compound; symmetry; method; elastic shear modulus [GPa]; elastic modulus [GPa]; lateral contraction ratio ν; density [g/cm³]; bulk modulus B [GPa]; universal anisotropy factor AU
Ti₄GaC₂S; P6̄m2, no. 187; DFT-r2SCAN; 131; 310; 0.19; 5.04; 165; 0.01
BaMg₄Au; Pmma, no. 51; DFT-r2SCAN; 16.7; 42.9; 0.28; 4.39; 32.2; 1.0